Calculated properties

r²SCAN predicts that the Mo-Cr-Ni compound Mo3Cr22Ni50 (space group P1) has an E_f of 0.01 eV/atom.
HSE06 predicts that CaBiS2I (space group C2/m) has an E_f of -1.18 eV/atom.
r²SCAN+rVV10 gives the potassium copper tin telluride K2Cu2SnTe4 (space group Ibam) an E_f of -0.54 eV/atom.
r²SCAN predicts that VRh3 (space group Pm-3m) has an E_f of -0.42 eV/atom.